Simulation summary

crystal & space group & method & result \\
\hline
hexagonal KTmO₂ & P6₃/mmc & HSE06 & mass per unit volume 6.47 g/cc; ΔE vs. competing phases -149 meV/atom \\
tetragonal CaMgAg₅ & I-4m2 & r2SCAN & mass per unit volume 7.24 g/cc; ΔE vs. competing phases 2 meV/atom; cohesive energy of the solid 2.79 eV atom⁻¹; density of states at the Fermi level 0.31 per eV per atom \\
rhombohedral Sc₃HfTiN₅ & R3m & r2SCAN & mass per unit volume 6.52 g/cc; ΔE vs. competing phases 30 meV/atom; cohesive energy of the solid 6.81 eV atom⁻¹; density of states at the Fermi level 0.24 per eV per atom \\
orthorhombic Zr₇Cu₁₀ & Cmce & r2SCAN & mass per unit volume 7.72 g/cc; ΔE vs. competing phases -20 meV/atom; cohesive energy of the solid 4.82 eV atom⁻¹; density of states at the Fermi level 0.64 per eV per atom \\
tetragonal LiCa₂NiN₂ & P4₂/mnm & r2SCAN & mass per unit volume 3.18 g/cc; ΔE vs. competing phases 18 meV/atom; cohesive energy of the solid 4.09 eV atom⁻¹ \\
orthorhombic La₂AcTaNb₂O₁₂ & Cmc2₁ & r2SCAN & mass per unit volume 7.08 g/cc; ΔE vs. competing phases 23 meV/atom; cohesive energy of the solid 7.12 eV atom⁻¹ \\
hexagonal Ni₂AsS & P-6m2 & PBEsol & mass per unit volume 6.97 g/cc; ΔE vs. competing phases 78 meV/atom; density of states at the Fermi level 0.68 per eV per atom \\
tetragonal BaLa₂MnSeS₄ & I4/mcm & r2SCAN & mass per unit volume 4.94 g/cc; ΔE vs. competing phases 2 meV/atom; cohesive energy of the solid 5.24 eV atom⁻¹ \\
Nb12Sn3Sb & Fm-3 & r2SCAN & mass per unit volume 8.89 g/cc; ΔE vs. competing phases 1 meV/atom; cohesive energy of the solid 5.85 eV atom⁻¹; density of states at the Fermi level 1.34 per eV per atom \\
orthorhombic Sr(NH₃)₂Te & Fddd & r2SCAN+rVV10 & mass per unit volume 2.81 g/cc; cohesive energy of the solid 3.47 eV atom⁻¹ \\
rhombohedral ordered Zr₀.₅Ti₀.₅N & R-3m & r2SCAN & mass per unit volume 6.43 g/cc; ΔE vs. competing phases 60 meV/atom; cohesive energy of the solid 6.88 eV atom⁻¹; density of states at the Fermi level 0.39 per eV per atom \\
tetragonal SrCu₂P₂ & I4/mmm & r2SCAN & mass per unit volume 5.53 g/cc; cohesive energy of the solid 3.91 eV atom⁻¹; density of states at the Fermi level 0.209 per eV per atom \\
tetragonal Zr₁₀Rh₉CuSn₂Bi₈ & P-4 & r2SCAN & mass per unit volume 9.72 g/cc; ΔE vs. competing phases -3 meV/atom; cohesive energy of the solid 5.29 eV atom⁻¹ \\
CsClF2 & R-3m & r2SCAN & mass per unit volume 3.90 g/cc; ΔE vs. competing phases -72 meV/atom; cohesive energy of the solid 2.79 eV atom⁻¹ \\
orthorhombic zinc dihydride (ZnH₂) & Cmce & rev-vdW-DF2 & mass per unit volume 3.85 g/cc \\
tetragonal Sr₄RuSi & P4/nmm & PBEsol & mass per unit volume 3.51 g/cc; density of states at the Fermi level 1.09 per eV per atom \\
monoclinic InZr₂Te₄ & P2/m & r2SCAN+rVV10 & mass per unit volume 5.80 g/cc; ΔE vs. competing phases 47 meV/atom; cohesive energy of the solid 4.38 eV atom⁻¹; density of states at the Fermi level 0.39 per eV per atom \\
orthorhombic ScHfTiN₃ & Imm2 & r2SCAN & mass per unit volume 8.02 g/cc; ΔE vs. competing phases 35 meV/atom; cohesive energy of the solid 6.93 eV atom⁻¹; density of states at the Fermi level 0.34 per eV per atom \\
monoclinic ZnGa₂GeN₄ & Pc & r2SCAN & mass per unit volume 6.07 g/cc; ΔE vs. competing phases 7 meV/atom; cohesive energy of the solid 4.23 eV atom⁻¹ \\
orthorhombic NaInSn₃Ge₂ & P2₁2₁2 & r2SCAN & mass per unit volume 5.12 g/cc; ΔE vs. competing phases 64 meV/atom; cohesive energy of the solid 3.06 eV atom⁻¹ \\
monoclinic CsHgSbTe₃ & Cc & r2SCAN & mass per unit volume 5.97 g/cc; ΔE vs. competing phases -10 meV/atom; cohesive energy of the solid 2.26 eV atom⁻¹ \\
Li4Al20O31 & P1 & r2SCAN & mass per unit volume 3.58 g/cc; ΔE vs. competing phases 31 meV/atom; cohesive energy of the solid 6.18 eV atom⁻¹ \\
orthorhombic KMgBr₃ & Pnma & r2SCAN+rVV10 & mass per unit volume 3.62 g/cc; ΔE vs. competing phases -16 meV/atom; cohesive energy of the solid 3.28 eV atom⁻¹ \\
tetragonal Rb₂TiF₅ & P4/mmm & r2SCAN+rVV10 & mass per unit volume 3.45 g/cc; cohesive energy of the solid 4.78 eV atom⁻¹ \\